Calculated properties

monoclinic HfO2, Ca_Hf-Sn_Hf, charge -1, spin 1/2, about C1 symmetry, nucleus: Sn with 6 O at 2.00 to 2.13 Å, part of the defect, 2.0 Å from the atom with the most spin by r²SCAN on HSE06 geometries (remark: this charge is never the stable one) -> spin density integrated over the atom's Voronoi cell -0.006 electrons